LAK on r2SCAN geometries gives chlorine-doped CdTe (F-43m) with a dopant concentration of 4.5×10²⁰ atoms/cm³ (3.12% of the tellurium replaced) (periodic doping, neutral charge state, lattice vectors held at pristine r2SCAN+rVV10 values, SOC off) (remark: the same calculation in HSE06 missed its lab check; the sampled k-points may miss some valleys) an optical effective mass of electrons m*_opt of 0.392 mₑ and an unscreened plasma energy ħω_p of 1.26 eV.
RPBE ΔSCF on r2SCAN+rVV10 geometries gives an F atom (bonded to Si; one of 2 alike) of intact adsorbed SiF2 on pristine Cu(111) (θ = 1.14 nm⁻²) (remark: not checked against measurements) a F 1s BE shift (after adding the work function of the surface without adsorbates, reference: F attached to Si in SiF₂ vapor) of -2.97 eV.
r2SCAN gives copper-doped CdTe (F-43m) with a dopant concentration of 4.5×10²⁰ atoms/cm³ (3.12% of the cadmium replaced) (periodic doping, neutral charge state, lattice vectors held at pristine r2SCAN+rVV10 values, SOC off) (remark: not checked against measurements) a VBM position above E_F in the charged, jellium-compensated undoped cell with the same hole count of 0.126 eV.
rev-vdW-DF2 gives an ordered monolayer of the thiol C7H8S (R-SH → RS* + ½ H2, R = benzyl) on pristine Ta(110) (grafting density 3.72 molecules/nm², 2 per simulation cell) (remark: this kind of calculation missed its lab check; such changes were mostly too negative; a ring has leant over, and binds through its carbons) a change in work function after coating (Δφ) of -1.85 eV.
ωB97M-V/SMD//B3LYP-D4 gives OH⁻ etching of the Si–Sb bond of SiF₃–SbH₂ in water, a cluster representation of antimony-doped silicon (3 additional explicit water molecules, 1 M etchant, associative mechanism) (remark: this method missed its lab check; in ωB97M-V/SMD it lies below a neighboring minimum, so is no barrier from that side) a Gibbs energy ΔG of transition state 3 (hydrogen transfer step) with respect to infinitely separated reactants at 25 °C of -44.2 kJ/mol.
DLPNO-CCSD(T)/CBS//B3LYP-D4 plus ωB97M-V/SMD solvation predicts that the Si etch reaction in which HF₂⁻(aq) accompanied by NH₄⁺(aq) cleaves the Si-Si bond of the model cluster SiH(OH)₂-SiH₃ (associative reaction path, 1 M etchant as a preformed complex, 3 added explicit waters) (remark: this method missed its lab check; the change with temperature is unreliable) has a decadic logarithm of the Eyring–Polanyi rate per bond in s⁻¹ at 80 °C with the pre-formed etchant complex at 1 mol dm⁻³ of 1.5.
HSE06 gives a Rh dopant on a Ge site in argutite (germanium oxide) (total spin moment of 2 μB in the +1 charge state and 1 μB in the 0 charge state) (remark: such energies were too low in their lab check) a vertical emission energy for recombination of a conduction band electron with the defect in charge state +1 of 2.40 eV, a Franck-Condon photoionization energy for electron release from charge 0 of 3.77 eV and an E_abs for hole photoemission to the valence band from q = +1 (vertical) of 1.38 eV.
r2SCAN predicts that Mn on Y's site in cubic Y2O3 in Ia-3 (on the Y site with 6 O neighbours at a mean 2.28 Å, net spin 3 μB at charge +1 and 4 μB at charge 0) (remark: such values missed their lab check) has an emission FWHM at 0 K for electron capture in charge state +1 of 0.56 eV.
PBEsol on HSE06 geometries gives a Tc dopant on a Ti site in rutile (titanium(IV) oxide) (charge +1, spin 1, about C2 symmetry, nucleus: Ti with 6 O at 1.91 to 2.07 Å, 3.63 Å from the atom with the most spin, mean of 2 alike) (remark: not checked against measurements) a ⁴⁷Ti quadrupolar coupling constant of -20.0 MHz.
BEEF-vdW on rev-vdW-DF2 geometries gives an ordered monolayer of the alcohol C12H26O (R-OH → RO* + ½ H2, R = dodecyl) on bare Co(0001) (5.44 molecules per nm², 2 per cell) (remark: not checked against measurements; uncertain by about 0.2 μB) a coating-induced spin moment change of the ferromagnetic slab of 0.1 μB per molecule.
r2SCAN+rVV10//rev-vdW-DF2 gives SiH₂Cl₂* on NbSi₂(101̄2) (Si-terminated) with 16.3 F per nm² pre-adsorbed (surface cell area 1.53 nm²) (remark: the same calculation in rev-vdW-DF2 missed its lab check on clean surfaces; the surface itself rearranges; the layer rearranges into a lower form than its reference; it may split as it lands; may include a further rebuilding of the surface) an adsorption energy (negative values indicate binding) of -0.40 eV.
r2SCAN+rVV10 predicts that a shorted capacitor of wurtzite Al0.67Sc0.33N (0001) between Pt(111) electrodes (8 cation planes thick, ordered alloy with zigzag chains of the rarer cation, fcc Pt strained to fit the film, abrupt single-domain model, with Hf in place of all the outermost cations at its top interface, polarized toward the top interface, planes counted from the interface that the polarization points away from) (remark: not checked against measurements) has a layer-resolved out-of-plane cation–anion polar shift (cation layer 1) of 0.41 angstrom, a layer-resolved out-of-plane cation–anion polar shift (cation layer 2) of 0.48 angstrom, a layer-resolved out-of-plane cation–anion polar shift (cation layer 3) of 0.48 angstrom, a layer-resolved out-of-plane cation–anion polar shift (cation layer 4) of 0.48 angstrom, a layer-resolved out-of-plane cation–anion polar shift (cation layer 5) of 0.48 angstrom and a layer-resolved out-of-plane cation–anion polar shift (cation layer 6) of 0.46 angstrom.